formula  symmetry  system  method  remark  result
PbInSb  P63mc, No. 186  +1.5% biaxial strain in the (0001) plane  TM  -  energy relative to the unstrained cell 2.540 meV/atom; mean in-plane stress, positive in tension 0.857 GPa
ferroelectric lithium metatantalate  -  +2% uniaxial strain along [1-100]  GGA-PBEsol  -  energy relative to the unstrained cell 2.353 meV/atom; uniaxial stress, positive in tension 3.929 GPa
AuRh7  Fm-3m  +2.4% uniaxial strain along [110], other dimensions held  r²SCAN  doubtful  energy relative to the unstrained cell 10.35 meV/atom
Pu4As3P  Pm-3m  +1.5% biaxial strain in the (001) plane  CHGNet 0.3.0 (machine-learned potential)  -  energy relative to the unstrained cell 3.634 meV/atom; mean in-plane stress, positive in tension 1.564 GPa